Compound & Space group & System & Method & Remark & Result \\
\hline
rutile SnO2 & - & Ru dopant on a Sn site (RuSn), most stable configuration of each charge state & r²SCAN & not checked against measurements & trace of the relaxation volume tensor for q = +1, E_F at the VBM -5.0 Å³; ΔV_rel (q = +1, E_F = E_C) 3.6 Å³ \\
HfZrO4 & Pc & interstitial C, an ordered alloy, in the lowest form on its migration path & HSE & a rival form or path lies close; not checked against measurements & trace of the relaxation volume tensor for q = +4, E_F at the VBM 14.8 Å³; ΔV_rel (q = +4, E_F = E_C) 21.8 Å³ \\
cubic BN & - & Ru interstitial defect (Ru_i), minimum-energy geometry along the jump path & HSE & a rival form or path lies close; not checked against measurements & trace of the relaxation volume tensor for q = +1, E_F at the VBM 23.1 Å³; ΔV_rel (q = +1, E_F = E_C) 23.6 Å³ \\
wurtzite ZnO & P63mc & N on O's site next to N on O's site, in its lowest form at each charge & HSE & not checked against measurements & trace of the relaxation volume tensor for q = -1, E_F at the VBM 0.9 Å³; ΔV_rel (q = -1, E_F = E_C) -1.7 Å³; biaxial strain coefficient of the formation energy ((001) plane, tensile strain positive) in charge state -1, Fermi energy at the valence-band maximum -26 meV/%; minimum ∂E_form/∂ε over orientations, uniaxial tension along [100] with lateral relaxation, charge state -1, Fermi level at E_v -13 meV/%; upper limit over orientations of the formation energy vs. tensile strain slope, uniaxial stress along [100], charge -1, Fermi energy at the valence band edge -4 meV/% \\
InGaZnO4 & P2/m, #10 & Al–O complex (Al_Zn–O_i), chemically ordered cations, lowest-energy relaxed structure in each charge state & r²SCAN & not checked against measurements & trace of the relaxation volume tensor for q = +1, E_F at the VBM 9.7 Å³; ΔV_rel (q = +1, E_F = E_C) 12.9 Å³; biaxial strain coefficient of the formation energy ((001) plane, tensile strain positive) in charge state +1, Fermi energy at the valence-band maximum 21 meV/%; ∂E_form/∂ε for [100] uniaxial loading with free lateral relaxation, tensile strain positive, charge +1, Fermi energy at the VBM 25 meV/% \\
β-Ga2O3 & C2/m & C on O's site next to Si on Ga's site, in its lowest form at each charge & r²SCAN & not checked against measurements & V_rel (q = 0) 0.0 Å³ \\
zinc-blende CdTe & F-43m & interstitial H, in its lowest form at each charge & r²SCAN & not checked against measurements & trace of the relaxation volume tensor for q = +1, E_F at the VBM 21.3 Å³; ΔV_rel (q = +1, E_F = E_C) 34.0 Å³; biaxial strain coefficient of the formation energy ((001) plane, tensile strain positive) in charge state +1, Fermi energy at the valence-band maximum -35 meV/%; minimum ∂E_form/∂ε over orientations, uniaxial tension along [110] with lateral relaxation, charge state +1, Fermi level at E_v -20 meV/%; upper limit over orientations of the formation energy vs. tensile strain slope, uniaxial stress along [110], charge +1, Fermi energy at the valence band edge -15 meV/% \\
monoclinic HfO2 & - & Au dopant on a Hf site (AuHf), most stable configuration of each charge state & HSE & not checked against measurements & trace of the relaxation volume tensor for q = -1, E_F at the VBM 4.7 Å³; ΔV_rel (q = -1, E_F = E_C) 4.7 Å³; biaxial strain coefficient of the formation energy ((001) plane, tensile strain positive) in charge state -1, Fermi energy at the valence-band maximum -162 meV/%; ∂E_form/∂ε for [100] uniaxial loading with free lateral relaxation, tensile strain positive, charge -1, Fermi energy at the VBM -32 meV/% \\
diamond cubic Si & Fd-3m & Zn on Si's site, in its lowest form at each charge & HSE & the spin is unsure & V_rel (q = 0) 3.6 Å³; strain derivative of the formation energy in charge state 0 under tensile biaxial strain in the (001) plane -28 meV/%; minimum ∂E_form/∂ε over orientations, uniaxial tension along [110] with lateral relaxation, charge state 0 -41 meV/%; strain derivative of the defect formation energy for uniaxial stress along [110] (tensile strain positive), charge state 0, maximum over defect orientations 15 meV/% \\
Al3Sc & Pm-3m & Sc on Al's site at the coherent twin boundary on (111), a mirror twin & r2SCAN (VASP) & - & V_rel (far from the fault) 12.4 Å³ \\
RuAl & Pm-3m & O trapped at a vacancy of Al, O next to 2 Al and 2 Ru, one Ru atom moved from its own site to a site of Al & r²SCAN & rough, from a coarse k-mesh & Ω_rel 2.6 Å³ \\
CuAl2 & I4/mcm, #140 & Ir dopant on a Cu site (IrCu) & r²SCAN & - & relaxation volume in a 192-site supercell 4.5 Å³; separation between the defect atom and its nearest Cu neighbour 2.51 angstrom; Bader charge on the Ir point-defect atom -4.45 e \\